Computed values

LAK on r²SCAN geometries run on amorphous mixed oxide of indium, gallium and zinc in the atomic proportions 5:1:6, In atom (bonded to 5 O; to 6 O without the defect; 2.49 Å from the defect) at an O vacancy holding one H (charge -1; as H on metal; the missing O was bonded to 2 In and 2 Zn; nearest metals In at 1.6 Å, In at 1.9 Å, In at 2.5 Å, Zn at 2.5 Å and Zn at 2.8 Å) (remark: such values missed their lab check, which had only other elements; a learned potential made the glass; it may ionize in a larger cell; metals trap two of the electrons, and in HSE06 such forms are almost never as stable as charge +1; includes a lasting rearrangement of the glass; the sign means little, as η is near 1) finished: ¹¹⁵In C_Q = 134 MHz
r2SCAN run on amorphous In-Zn mixed oxide with a molar In-to-Zn ratio of 1:5, In atom (bonded to 5 O; 2.70 Å from the defect) at interstitial H (charge -1; as a hydroxyl; nearest metals Zn at 2.4 Å, Zn at 2.5 Å, Zn at 2.5 Å, Zn at 2.6 Å and Zn at 2.7 Å) (remark: such values missed their lab check, which had only other elements; a learned potential made the glass; metals trap two of the electrons, and in HSE06 such forms are almost never as stable as charge +1; includes a lasting rearrangement of the glass) finished: ¹¹⁵In C_Q = -360 MHz, electric field gradient asymmetry parameter = 0.58
HSE06 on r²SCAN geometries run on amorphous InGaZnO4 of low density (4.75 g/cm³), In atom (bonded to 4 O and 1 H; to 5 O without the defect; 1.97 Å from the defect) at an O vacancy holding two H (charge +2; as one H on metal and a hydroxyl; the missing O was bonded to 2 In and 1 Ga; nearest metals Ga at 1.7 Å, In at 2.0 Å, In at 2.4 Å, Ga at 3.3 Å and Zn at 3.8 Å) (remark: such values missed their lab check, which had only other elements; a learned potential made the glass) finished: ¹¹⁵In C_Q = -91 MHz
HSE06 on r²SCAN geometries run on amorphous In-Ga mixed oxide with a molar In-to-Ga ratio of 2:1, In atom (bonded to 6 O at 2.11 to 2.18 Å), defect-free, melt-quenched sample 2 (remark: such values missed their lab check, which had only other elements; a learned potential made the glass) finished: ¹¹⁵In C_Q = 122 MHz
LAK on r²SCAN geometries run on amorphous mixed oxide of indium, gallium and zinc in the atomic proportions 4:2:3, In atom (bonded to 4 O at 2.03 to 2.15 Å), defect-free, melt-quenched sample 6 (remark: such values missed their lab check, which had only other elements; a learned potential made the glass) finished: ¹¹⁵In C_Q = -221 MHz
r²SCAN with semicore states run on amorphous In-Zn mixed oxide with a molar In-to-Zn ratio of 1:1, In atom (bonded to 5 O at 2.08 to 2.33 Å), defect-free, melt-quenched sample 3 (remark: such values missed their lab check, which had only other elements; a learned potential made the glass; the sign means little, as η is near 1) finished: ¹¹⁵In C_Q = -303 MHz
LAK on r²SCAN geometries run on amorphous In-Ga-Zn oxide (In:Ga:Zn = 3:1:2), In atom (bonded to 5 O; to 6 O without the defect; 2.35 Å from the defect) at an O vacancy (charge +2; the missing O was bonded to 3 In and 1 Zn; nearest metals In at 2.4 Å, In at 2.4 Å, In at 2.4 Å, Zn at 2.9 Å and In at 3.2 Å) (remark: such values missed their lab check, which had only other elements; a learned potential made the glass) finished: ¹¹⁵In C_Q = -247 MHz
LAK on r²SCAN geometries run on amorphous mixed oxide of indium, gallium and zinc in the atomic proportions 4:1:1, In atom (neighbours O at 2.07, 2.09, 2.18 and 2.31 Å; H at 1.91 Å; nearest metal In at 3.33 Å; 1.91 Å from the defect) at interstitial H (charge -1; as H on metal; nearest metals In at 1.9 Å, In at 2.0 Å, Ga at 2.8 Å, In at 3.0 Å and In at 3.1 Å) (remark: such values missed their lab check, which had only other elements; a learned potential made the glass; usually not the lowest form at this charge) finished: ¹¹⁵In C_Q = 166 MHz, electric field gradient asymmetry parameter = 0.87
r2SCAN run on amorphous In-Zn mixed oxide with a molar In-to-Zn ratio of 1:2, In atom (bonded to 5 O and 1 H; to 6 O without the defect; 2.05 Å from the defect) at an O vacancy holding one H (charge +1; as H on metal; the missing O was bonded to 3 In and 1 Zn; nearest metals Zn at 2.1 Å, In at 2.1 Å, In at 2.6 Å, In at 3.1 Å and In at 3.2 Å) (remark: such values missed their lab check, which had only other elements; a learned potential made the glass) finished: ¹¹⁵In C_Q = -268 MHz, electric field gradient asymmetry parameter = 0.67
r²SCAN with semicore states run on amorphous mixed oxide of indium, gallium and zinc in the atomic proportions 10:1:1, In atom (bonded to 5 O at 2.14 to 2.21 Å), defect-free, melt-quenched sample 4 (remark: such values missed their lab check, which had only other elements; a learned potential made the glass) finished: ¹¹⁵In C_Q = 201 MHz
HSE06 on r²SCAN geometries run on amorphous In-Ga mixed oxide with a molar In-to-Ga ratio of 1:1, In atom (bonded to 6 O; 3.71 Å from the defect) at an O vacancy holding one H (charge +1; as H on metal; the missing O was bonded to 1 In and 2 Ga; nearest metals Ga at 1.8 Å, Ga at 2.2 Å, In at 2.5 Å, Ga at 2.8 Å and In at 3.6 Å) (remark: such values missed their lab check, which had only other elements; a learned potential made the glass) finished: ¹¹⁵In C_Q = 72 MHz
r2SCAN run on amorphous In-Zn oxide (In:Zn = 5:1), In atom (bonded to 6 O; 3.92 Å from the defect) at interstitial H (charge -1; as H on metal; nearest metals In at 1.9 Å, In at 2.3 Å, Zn at 2.6 Å, Zn at 2.9 Å and In at 3.2 Å) (remark: such values missed their lab check, which had only other elements; a learned potential made the glass; usually not the lowest form at this charge) finished: ¹¹⁵In C_Q = -270 MHz, electric field gradient asymmetry parameter = 0.77
HSE06 on r²SCAN geometries run on amorphous mixed oxide of indium, gallium and zinc in the atomic proportions 2:2:1, In atom (bonded to 5 O at 2.04 to 2.15 Å), defect-free, melt-quenched sample 8 (remark: such values missed their lab check, which had only other elements; a learned potential made the glass) finished: ¹¹⁵In C_Q = 154 MHz
HSE06 on r²SCAN geometries run on amorphous In-Ga-Zn oxide (In:Ga:Zn = 1:3:2), In atom (bonded to 5 O at 2.08 to 2.30 Å), defect-free, quenched sample 7 (remark: such values missed their lab check, which had only other elements; a learned potential made the glass) finished: ¹¹⁵In C_Q = 182 MHz
r2SCAN run on amorphous mixed oxide of indium, gallium and zinc in the atomic proportions 3:2:1, In atom (bonded to 6 O at 2.11 to 2.39 Å), defect-free, melt-quenched sample 2 (remark: such values missed their lab check, which had only other elements; a learned potential made the glass) finished: ¹¹⁵In C_Q = -157 MHz, electric field gradient asymmetry parameter = 0.31
HSE06 on r²SCAN geometries run on amorphous mixed oxide of indium, gallium and zinc in the atomic proportions 3:1:1, In atom (bonded to 6 O; 2.91 Å from the defect) at interstitial H (charge +1; as a hydroxyl; nearest metals In at 2.5 Å, Ga at 2.6 Å, In at 2.7 Å, In at 2.7 Å and In at 2.8 Å) (remark: such values missed their lab check, which had only other elements; a learned potential made the glass) finished: ¹¹⁵In C_Q = -284 MHz
HSE06 on r²SCAN geometries run on amorphous In2O3, In atom (bonded to 5 O; 3.45 Å from the defect) at interstitial H (charge -1; as H on metal; nearest metals In at 1.8 Å, In at 1.9 Å, In at 2.8 Å, In at 2.9 Å and In at 3.5 Å) (remark: such values missed their lab check, which had only other elements; a learned potential made the glass; usually not the lowest form at this charge) finished: ¹¹⁵In C_Q = -143 MHz
HSE06 on r²SCAN geometries run on amorphous In-Ga-Zn oxide (In:Ga:Zn = 2:1:1), In atom (bonded to 6 O; 3.44 Å from the defect) at interstitial H (charge -1; as a hydroxyl; nearest metals Zn at 2.3 Å, In at 2.6 Å, In at 2.7 Å, In at 3.0 Å and In at 3.0 Å) (remark: such values missed their lab check, which had only other elements; a learned potential made the glass; it may ionize in a larger cell; metals trap two of the electrons, and in HSE06 such forms are almost never as stable as charge +1) finished: ¹¹⁵In C_Q = 285 MHz
r²SCAN with semicore states run on amorphous mixed oxide of indium, gallium and zinc in the atomic proportions 1:1:2, In atom (bonded to 5 O at 2.06 to 2.29 Å), defect-free, melt-quenched sample 2 (remark: such values missed their lab check, which had only other elements; a learned potential made the glass) finished: ¹¹⁵In C_Q = -216 MHz
HSE06 on r²SCAN geometries run on amorphous mixed oxide of indium, gallium and zinc in the atomic proportions 2:1:2, In atom (bonded to 6 O; 3.63 Å from the defect) at interstitial H (charge -1; as H on metal; nearest metals Zn at 1.6 Å, Ga at 1.8 Å, In at 3.0 Å, Zn at 3.5 Å and In at 3.5 Å) (remark: such values missed their lab check, which had only other elements; a learned potential made the glass; usually not the lowest form at this charge; includes a lasting rearrangement of the glass; the sign means little, as η is near 1) finished: ¹¹⁵In C_Q = 162 MHz
LAK on r²SCAN geometries run on amorphous In-Ga mixed oxide with a molar In-to-Ga ratio of 3:1, In atom (bonded to 6 O; 2.81 Å from the defect) at an O vacancy holding two H (charge 0; as two H on metals; the missing O was bonded to 1 In and 2 Ga; nearest metals Ga at 1.9 Å, Ga at 2.0 Å, In at 2.3 Å, In at 3.2 Å and Ga at 3.2 Å) (remark: such values missed their lab check, which had only other elements; a learned potential made the glass) finished: ¹¹⁵In C_Q = -304 MHz
LAK on r²SCAN geometries run on amorphous In-Ga mixed oxide with a molar In-to-Ga ratio of 1:2, In atom (bonded to 6 O; to 5 O without the defect; 4.00 Å from the defect) at interstitial H (charge -1; as a hydroxyl; nearest metals In at 2.6 Å, In at 2.8 Å, Ga at 2.9 Å, Ga at 3.0 Å and Ga at 3.4 Å) (remark: such values missed their lab check, which had only other elements; a learned potential made the glass; metals trap two of the electrons, and in HSE06 such forms are almost never as stable as charge +1) finished: ¹¹⁵In C_Q = -230 MHz
HSE06 on r²SCAN geometries run on amorphous mixed oxide of indium, gallium and zinc in the atomic proportions 5:1:3, In atom (bonded to 6 O; 3.99 Å from the defect) at an O vacancy (charge +2; the missing O was bonded to 2 In, 1 Ga and 1 Zn; nearest metals In at 2.3 Å, In at 2.3 Å, Zn at 2.5 Å, Ga at 2.9 Å and In at 3.3 Å) (remark: such values missed their lab check, which had only other elements; a learned potential made the glass; the structure isn't a minimum in HSE06; includes a lasting rearrangement of the glass) finished: ¹¹⁵In C_Q = -97 MHz
r2SCAN run on amorphous In-Ga-Zn oxide (In:Ga:Zn = 1:1:4), In atom (bonded to 6 O; 3.34 Å from the defect) at interstitial H (charge -1; as H on metal; nearest metals Zn at 1.6 Å, Zn at 1.8 Å, In at 2.9 Å, Zn at 3.0 Å and In at 3.3 Å) (remark: such values missed their lab check, which had only other elements; a learned potential made the glass; usually not the lowest form at this charge; the sign means little, as η is near 1) finished: ¹¹⁵In C_Q = 272 MHz, electric field gradient asymmetry parameter = 0.93